First-principles data

According to rVV10, an ultrathin sheet of InTaOBr4 (C2) (1L) has an average nearest-neighbor distance of 2.516 angstrom, a separation of the outermost nuclei along the surface normal of 3.659 angstrom, a lattice parameter along the a axis of 3.895 angstrom and a cell parameter along the b axis of 7.774 angstrom.
According to PBEsol, a slab model of the (100) surface of CoPt2Ni (~9 Å thick ({110} of the parent tetragonal lattice), outermost Pt replaced by Sn) has an average nearest-neighbor distance of 2.564 angstrom, a separation of the outermost nuclei along the surface normal of 8.062 angstrom and a nearest-neighbour distance from a substitution site to the rest of the slab of 2.642 angstrom.
According to HSE06, a (010)-oriented surface of BeZn3SeTe3 (Cm) (4.1 Å thick film) has an average nearest-neighbor distance of 2.376 angstrom, a film thickness measured between the outermost atomic centers of 3.530 angstrom and a shortest interatomic distance d_min of 2.152 angstrom.
At the r2SCAN level, a (11-20)-oriented surface of ordered Hf0.5Zr0.5B2 (P6/mmm) (7.9 Å thick film) shows an average nearest-neighbor distance of 2.009 angstrom, a film thickness measured between the outermost atomic centers of 6.512 angstrom and a shortest interatomic distance d_min of 1.725 angstrom.
According to r2SCAN, a (110)-oriented surface of Pt4Pd5Zn (Pmmm) (6.7 Å thick film) has an average nearest-neighbor distance of 2.708 angstrom, a film thickness measured between the outermost atomic centers of 4.757 angstrom and a shortest interatomic distance d_min of 2.685 angstrom.
According to r2SCAN, a (11-20)-oriented surface of FeCoNi2 (P-3m1) (3.7 Å thick film) has an average nearest-neighbor distance of 2.357 angstrom, a film thickness measured between the outermost atomic centers of 2.378 angstrom and a shortest interatomic distance d_min of 2.246 angstrom.
According to HSE06, a (001)-oriented surface of pyrite-type zinc dioxide (9.8 Å thick film) has an average nearest-neighbor distance of 1.668 angstrom, a film thickness measured between the outermost atomic centers of 8.191 angstrom and a shortest interatomic distance d_min of 1.459 angstrom.
According to r2SCAN, a (100)-oriented surface of Ca2Au2Zn (P4/mbm) (7.3 Å thick film) has an average nearest-neighbor distance of 2.799 angstrom, a film thickness measured between the outermost atomic centers of 6.211 angstrom and a shortest interatomic distance d_min of 2.672 angstrom.
At the r2SCAN level, a (11-20)-oriented surface of HfTa2NbC4 (R3m) (6.3 Å thick film) shows an average nearest-neighbor distance of 2.114 angstrom, a film thickness measured between the outermost atomic centers of 4.771 angstrom and a shortest interatomic distance d_min of 2.061 angstrom.
At the r2SCAN level, a (110)-oriented surface of Sc5Bi4Se (I4/mmm) (11.7 Å thick film) shows an average nearest-neighbor distance of 2.854 angstrom, a film thickness measured between the outermost atomic centers of 9.416 angstrom and a shortest interatomic distance d_min of 2.640 angstrom.
At the r2SCAN level, a (010)-oriented surface of FeGaGe (Fddd) (8.5 Å thick film) shows an average nearest-neighbor distance of 2.446 angstrom, a film thickness measured between the outermost atomic centers of 7.549 angstrom and a shortest interatomic distance d_min of 2.411 angstrom.
According to r2SCAN, a (11-20)-oriented surface of ZrTa3Al2C2 (P3m1) (6.2 Å thick film) has an average nearest-neighbor distance of 2.249 angstrom, a film thickness measured between the outermost atomic centers of 5.091 angstrom and a shortest interatomic distance d_min of 2.021 angstrom.
According to r2SCAN, a (101)-oriented surface of BaMgCu (P4/nmm) (7.8 Å thick film) has an average nearest-neighbor distance of 2.847 angstrom, a film thickness measured between the outermost atomic centers of 6.882 angstrom and a shortest interatomic distance d_min of 2.571 angstrom.
At the r2SCAN level, a (010)-oriented surface of MgSc5N6 (C2/m) (4.7 Å thick film) shows an average nearest-neighbor distance of 2.189 angstrom, a film thickness measured between the outermost atomic centers of 3.121 angstrom and a shortest interatomic distance d_min of 2.168 angstrom.
According to HSE06, a (110)-oriented surface of RbScO2 (I-42d) (4.2 Å thick film) has an average nearest-neighbor distance of 2.094 angstrom, a film thickness measured between the outermost atomic centers of 2.649 angstrom and a shortest interatomic distance d_min of 1.823 angstrom.
At the r2SCAN level, the (100) surface of PdCuAsO (P4/nmm) (3.9 Å film) shows an average nearest-neighbor distance of 2.125 angstrom, a film thickness measured between the outermost atomic centers of 2.537 angstrom and a shortest interatomic distance d_min of 1.900 angstrom.